[RPBE] F at the Σ13 (431)[-111] symmetric tilt grain boundary in fcc Cu, one solute atom per 0.98 nm² (remark: only its sign in r2SCAN was checked against measurements): Rice-Wang change in the work of separation per solute atom (negative if embrittling) (solute at its most stable site on either fracture surface) = -1.46 eV
[r2SCAN] molybdenum substituted for copper at the (112)[1-10] symmetrical tilt grain boundary in theta-CuAl2, solute concentration at the boundary of 1 atom/0.83 nm² (remark: not checked against measurements; the fracture surfaces are metastable): Rice-Wang change in the work of separation per solute atom (negative if embrittling) (solute left where the cleavage finds it) = 1.05 eV, change in the work of separation per area (solute left where the cleavage finds it) = 0.20 J/m², free-surface segregation energy from a substitutional site in bulk CuAl2 (negative if bound) (solute left where the cleavage finds it) = -0.12 eV
[rev-vdW-DF2] interfacial Ta in the Mo(110)/two-layer graphene coincidence supercell, 1 solute per 1.12 nm², 16:22 surface-cell coincidence, twist 6.2°, graphene strain -0.1% and -2.6% (remark: the same calculation in r2SCAN missed its lab check; an idealized interface, with no sites tried inside the graphene): Rice-Wang change in the work of separation per solute atom (negative if embrittling) (solute on the graphene fracture surface) = 7.30 eV
[r2SCAN] W-for-Al substitution at the Al3Sc(111)‖w-AlN(000-1) (N-terminated) coincidence interface, 1 solute per 1.16 nm², 4:13 surface unit cell match, twist angle 13.9°, AlN strain 3.2% and 3.2% (remark: this method missed its lab check; an idealized interface, with no sites tried inside the AlN; the conductor would break within itself first; the fracture surfaces are metastable): Rice-Wang change in the work of separation per solute atom (negative if embrittling) (solute on the Al3Sc fracture surface) = 0.81 eV, change in the work of separation per area (solute on the Al3Sc fracture surface) = 0.11 J/m²
[RPBE] Cu on Al sites at the coincidence-matched bcc Ta(110)/NiAl(110) interface, interfacial solute density of one atom per 0.70 nm², 2:3 surface cells in coincidence at 0°, tantalum layer strained by 0.1% and 0.1% (remark: the same calculation in r2SCAN missed its lab check; an idealized interface, with no sites tried inside the Ta; the conductor would break within itself first): Rice-Wang change in the work of separation per solute atom (negative if embrittling) (solute on the NiAl fracture surface) = 0.19 eV
[r2SCAN+rVV10] Cl substituting for Ni at the coincidence interface of Pnma NiSi(010) with two sheets of graphene, 1 solute per 1.13 nm², 4:21 surface-cell coincidence, twist 12.6°, graphene strain 2.4% and 1% (remark: the same calculation in r2SCAN missed its lab check; an idealized interface, with no sites tried inside the graphene): Rice-Wang change in the work of separation per solute atom (negative if embrittling) (solute on the NiSi fracture surface) = -1.04 eV, change in the work of separation per area (solute on the NiSi fracture surface) = -0.15 J/m²
[r2SCAN] F at the coincidence interface of Ru(0001) with β-Si3N4(0001), one solute atom per 1.58 nm², matched at 25:3 surface cells, rotated by 30°, Si3N4 strained by 2.6% and 2.6% (remark: this method missed its lab check; an idealized interface, with no sites tried inside the Si3N4; the fracture surfaces are metastable): Rice-Wang change in the work of separation per solute atom (negative if embrittling) (solute on the Ru fracture surface) = -0.75 eV, change in the work of separation per area (solute on the Ru fracture surface) = -0.08 J/m²
[RPBE] Ru at the coincidence interface of Mo(110) with Ru(0001), interfacial solute density of one atom per 1.05 nm², 15:16 surface cells in coincidence at 24.7°, ruthenium layer strained by 3% and 0.9% (remark: the same calculation in r2SCAN missed its lab check; an idealized interface, with no sites tried inside the Ru): Rice-Wang change in the work of separation per solute atom (negative if embrittling) (solute on the Mo fracture surface) = -0.19 eV
[r2SCAN] Ru at the Mo(110)/Si-terminated 3C-SiC(111) coincidence interface, 1 solute per 0.84 nm², 6:5 surface unit cell match, twist angle 19.5°, SiC strain 2.3% and 0.2% (remark: this method missed its lab check; an idealized interface, with no sites tried inside the SiC; includes a transfer of charge that parted faces wouldn't have): Rice-Wang change in the work of separation per solute atom (negative if embrittling) (solute on the SiC fracture surface) = 0.29 eV, change in the work of separation per area (solute on the SiC fracture surface) = 0.06 J/m²
[r2SCAN] Cu substituting for Al at the coincidence interface of RuAl(110) with N-terminated TiN(111), one solute atom per 1.64 nm², matched at 13:21 surface cells, rotated by 11.3°, TiN strained by 1.7% and -1.2% (remark: this method missed its lab check; an idealized interface, with no sites tried inside the TiN; the host has moments that may be an artifact; may not be fully relaxed): Rice-Wang change in the work of separation per solute atom (negative if embrittling) (solute on the RuAl fracture surface) = 0.00 eV, change in the work of separation per area (solute on the RuAl fracture surface) = 0.00 J/m²
[RPBE] Ta at the fcc Ir Σ7 (321)[-111] symmetric tilt GB, solute concentration at the boundary of 1 atom/0.83 nm² (remark: only its sign in r2SCAN was checked against measurements): Rice-Wang change in the work of separation per solute atom (negative if embrittling) (solute at its most stable site on either fracture surface) = -0.16 eV
[RPBE] Ti at the coincidence-site interface formed by joining Cu(111) to W(110), interfacial solute density of one atom per 1.11 nm², 10:8 surface cells in coincidence at 5.3°, tungsten layer strained by -0.3% and -2.3% (remark: the same calculation in r2SCAN missed its lab check; an idealized interface, with no sites tried inside the W; the conductor would break within itself first): Rice-Wang change in the work of separation per solute atom (negative if embrittling) (solute on the W fracture surface) = 0.43 eV
[RPBE] interstitial B at the coincidence interface of IrAl(110) with Ta-terminated WC-type TaN(0001), 1 solute per 1.14 nm², 9:16 surface unit cell match, twist angle 5.9°, TaN strain -0.4% and -4.2% (remark: the same calculation in r2SCAN missed its lab check; an idealized interface, with no sites tried inside the TaN; the conductor would break within itself first): Rice-Wang change in the work of separation per solute atom (negative if embrittling) (solute on the TaN fracture surface) = 0.21 eV
[r2SCAN] Mg at the coincidence interface of Rh(111) with β-Si3N4(0001), one solute atom per 1.56 nm², matched at 25:3 surface cells, rotated by 30°, Si3N4 strained by 2% and 2% (remark: this method missed its lab check; an idealized interface, with no sites tried inside the Si3N4; the host has moments that may be an artifact; the fracture surfaces are metastable): Rice-Wang change in the work of separation per solute atom (negative if embrittling) (solute on the Rh fracture surface) = 0.19 eV, change in the work of separation per area (solute on the Rh fracture surface) = 0.02 J/m²
[r2SCAN] In at the coincidence interface of Ru(0001) with bcc Ta(110), interfacial solute density of one atom per 0.76 nm², 6:5 surface cells in coincidence at 19.5°, tantalum layer strained by 0.2% and -1.8% (remark: this method missed its lab check; an idealized interface, with no sites tried inside the Ta; the conductor would break within itself first): Rice-Wang change in the work of separation per solute atom (negative if embrittling) (solute on the Ru fracture surface) = -2.04 eV, change in the work of separation per area (solute on the Ru fracture surface) = -0.43 J/m²
[r2SCAN] indium at the coincidence-lattice interface of ruthenium (0001) with the titanium-terminated (111) face of TiN, 1 solute per 1.01 nm², 16:13 surface unit cell match, twist angle 13.9°, TiN strain 0.3% and 0.3% (remark: this method missed its lab check; an idealized interface, with no sites tried inside the TiN; the conductor would break within itself first): Rice-Wang change in the work of separation per solute atom (negative if embrittling) (solute on the Ru fracture surface) = -1.73 eV, change in the work of separation per area (solute on the Ru fracture surface) = -0.27 J/m²
[r2SCAN] Al substituted for Mo at the coincidence interface of tetragonal MoSi2(110) and the TiN(001) surface, 1 solute per 1.06 nm², 6:12 surface unit cell match, twist angle 1.7°, TiN strain 2.7% and -3.8% (remark: this method missed its lab check; an idealized interface, with no sites tried inside the TiN; a lower, rearranged form isn't counted): Rice-Wang change in the work of separation per solute atom (negative if embrittling) (solute on the TiN fracture surface) = 1.15 eV, change in the work of separation per area (solute on the TiN fracture surface) = 0.17 J/m²
[PBEsol] TaN (WC-type), (10-11) twin boundary, Al on Ta site, solute concentration at the boundary of 1 atom/0.90 nm² (remark: not checked against measurements): Rice-Wang change in the work of separation per solute atom (negative if embrittling) (solute at its most stable site on either fracture surface) = -1.38 eV
[r2SCAN] Hf at the (11-22)[1-100] symmetric tilt grain boundary of hcp Ru, solute concentration at the boundary of 1 atom/0.95 nm² (remark: only its sign was checked against measurements; the host has moments that may be an artifact): Rice-Wang change in the work of separation per solute atom (negative if embrittling) (solute at its most stable site on either fracture surface) = -0.57 eV, change in the work of separation per area (solute at its most stable site on either fracture surface) = -0.10 J/m²
[PBEsol] Si substituting for Al at the coincidence interface of Al-terminated θ-CuAl2(001) with Ti(0001), interfacial solute density of one atom per 1.08 nm², 3:15 surface cells in coincidence at 15°, titanium layer strained by 0.1% and -3.6% (remark: the same calculation in r2SCAN missed its lab check; an idealized interface, with no sites tried inside the Ti; the partner has distorted; may depend strongly on the coverage; the interface was relaxed in a higher electronic state; the fracture surfaces are metastable; the conductor would break within itself first): Rice-Wang change in the work of separation per solute atom (negative if embrittling) (solute on the CuAl2 fracture surface) = 0.50 eV
[RPBE] N at the Σ19 symmetric tilt grain boundary of bcc W with boundary plane (116) and tilt axis [1-10], solute concentration at the boundary of 1 atom/0.62 nm² (remark: only its sign in r2SCAN was checked against measurements): Rice-Wang change in the work of separation per solute atom (negative if embrittling) (solute at its most stable site on either fracture surface) = -1.09 eV
[r2SCAN] F_i at the NiAl(110)/w-AlN(000-1) (N-terminated) commensurate interface, 1 solute per 0.93 nm², 8:11 surface unit cell match, twist angle 12.4°, AlN strain 3.7% and -2.7% (remark: this method missed its lab check; an idealized interface, with no sites tried inside the AlN; a lower, rearranged form on a fracture surface isn't counted; the conductor would break within itself first; includes a transfer of charge that parted faces wouldn't have): Rice-Wang change in the work of separation per solute atom (negative if embrittling) (solute on the AlN fracture surface) = 1.05 eV, change in the work of separation per area (solute on the AlN fracture surface) = 0.18 J/m²
[PBEsol] Mo on the Co site at the CSL interface between Si-terminated CoSi2(111) and Ta-terminated TaN(0001) in the WC structure, 1 solute per 0.86 nm², 7:12 surface unit cell match, twist angle 10.9°, TaN strain -2.2% and -2.2% (remark: the same calculation in r2SCAN missed its lab check; an idealized interface, with no sites tried inside the TaN; the conductor would break within itself first): Rice-Wang change in the work of separation per solute atom (negative if embrittling) (solute on the TaN fracture surface) = 2.46 eV
[r2SCAN] Al substituting for Co at the coincidence interface of B20 CoSi(001) with Ti-terminated TiN(111), 1 solute per 1.15 nm², 6:15 surface unit cell match, twist angle 0°, TiN strain 1.5% and -2.4% (remark: this method missed its lab check; an idealized interface, with no sites tried inside the TiN; r2SCAN probably overstates its magnetism; the host has moments that may be an artifact; the interface was relaxed in a higher electronic state; the conductor would break within itself first): Rice-Wang change in the work of separation per solute atom (negative if embrittling) (solute on the CoSi fracture surface) = -0.04 eV, change in the work of separation per area (solute on the CoSi fracture surface) = -0.01 J/m²